Computed values

We ran GGA-PBEsol on Al2In3P3Sb2 [Imm2] and found that its computed min. direct gap is 0.467 eV.